Calculated properties

Within r²SCAN, an In atom (bonded to 6 O; to 5 O without the defect; 3.42 Å from the defect) at interstitial H (charge -1; as a hydroxyl; nearest metals Ga at 2.3 Å, In at 2.7 Å, In at 2.7 Å, Zn at 3.1 Å and In at 3.2 Å) in a-InGaZnO (In:Ga:Zn = 3:1:2) (remark: such values missed their lab check, which had only other elements; a learned potential made the glass; metals trap two of the electrons, and in HSE06 such forms are almost never as stable as charge +1; includes a lasting rearrangement of the glass) is found to have a ¹¹⁵In NMR quadrupolar coupling parameter C_Q of 142 MHz and a η (EFG) of 0.78.

An In atom (bonded to 5 O; to 7 O without the defect; 3.91 Å from the defect) at an O vacancy holding two H (charge +2; as one H on metal and a hydroxyl; the missing O was bonded to 1 In and 2 Ga; nearest metals In at 1.8 Å, Ga at 1.8 Å, Ga at 2.7 Å, Ga at 2.9 Å and Ga at 3.5 Å) in amorphous In-Ga oxide (In:Ga = 3:1) was studied in LAK on r2SCAN geometries (remark: such values missed their lab check, which had only other elements; a learned potential made the glass), where its ¹¹⁵In NMR quadrupolar coupling parameter C_Q equals -219 MHz.

An In atom (bonded to 5 O at 2.04 to 2.20 Å) in a-InGaZnO4 at a low density of 5.24 g/cm³ (non-defective cell, melt-quench realization 7) was studied in r²SCAN (remark: such values missed their lab check, which had only other elements; a learned potential made the glass; the sign means little, as η is near 1), where its ¹¹⁵In NMR quadrupolar coupling parameter C_Q equals -198 MHz and its η (EFG) equals 0.96.

An In atom (neighbours O at 2.13, 2.14, 2.17, 2.27 and 2.34 Å; H at 1.85 Å; nearest metal In at 3.15 Å; 1.84 Å from the defect) at interstitial H (charge -1; as H on metal; nearest metals In at 1.8 Å, In at 1.9 Å, Zn at 3.1 Å, In at 3.3 Å and Ga at 3.3 Å) in amorphous In-Ga-Zn oxide (In:Ga:Zn = 4:1:1) was studied in HSE06 on r2SCAN geometries (remark: such values missed their lab check, which had only other elements; a learned potential made the glass; usually not the lowest form at this charge), where its ¹¹⁵In NMR quadrupolar coupling parameter C_Q equals 305 MHz and its η (EFG) equals 0.15.

Within HSE06 on r2SCAN geometries, an In atom (bonded to 5 O; 3.25 Å from the defect) at interstitial H (charge -1; as a hydroxyl; nearest metals Zn at 2.3 Å, Zn at 2.4 Å, In at 2.5 Å, In at 2.7 Å and In at 3.3 Å) in a-InGaZnO (In:Ga:Zn = 2:1:2) (remark: such values missed their lab check, which had only other elements; a learned potential made the glass; metals trap two of the electrons, and in HSE06 such forms are almost never as stable as charge +1; includes a lasting rearrangement of the glass) is found to have a ¹¹⁵In NMR quadrupolar coupling parameter C_Q of -188 MHz.

Within r²SCAN, an In atom (bonded to 6 O at 2.10 to 2.31 Å) in a-InGaZnO (In:Ga:Zn = 3:1:1) (non-defective cell, melt-quench realization 1) (remark: such values missed their lab check, which had only other elements; a learned potential made the glass; the sign means little, as η is near 1) is found to have a ¹¹⁵In NMR quadrupolar coupling parameter C_Q of -153 MHz and a η (EFG) of 0.95.

Within r2SCAN with semicore states, an In atom (bonded to 6 O at 2.10 to 2.29 Å) in a-InZnO (In:Zn = 1:3) (non-defective cell, melt-quench realization 1) (remark: such values missed their lab check, which had only other elements; a learned potential made the glass) is found to have a ¹¹⁵In NMR quadrupolar coupling parameter C_Q of -244 MHz.

An In atom (bonded to 6 O; 3.67 Å from the defect) at interstitial H (charge -1; as a hydroxyl; nearest metals Ga at 2.5 Å, In at 2.5 Å, Ga at 2.6 Å, Ga at 3.0 Å and Ga at 3.0 Å) in a-InGaZnO (In:Ga:Zn = 2:3:1) was studied in HSE06 on r2SCAN geometries (remark: such values missed their lab check, which had only other elements; a learned potential made the glass; it may ionize in a larger cell; metals trap two of the electrons, and in HSE06 such forms are almost never as stable as charge +1), where its ¹¹⁵In NMR quadrupolar coupling parameter C_Q equals 325 MHz.